First-principles data

BiLiPd2 (110) surface (P4/mmm, no. 123), 9.7 Å thick film | PET-OMat-S (machine-learned potential) | surface energy γ 0.40 J m-2
Ta2NbSi6 (C222), (001) surface, 6.6 Å film | PBEsol (remark: doubtful: it includes the strain energy of another functional's geometry) | surface energy γ 2.72 J m-2
VSrN2 (010) surface (P2_1/c, no. 14), 3.7 Å thick film | PBE (remark: doubtful: it includes the strain energy of another functional's geometry) | surface energy γ 0.91 J m-2
FeSb (P63/mmc), (10-10) surface, 13.7 Å film | CHGNet 0.3.0 (machine-learned potential) | surface energy γ 0.55 J m-2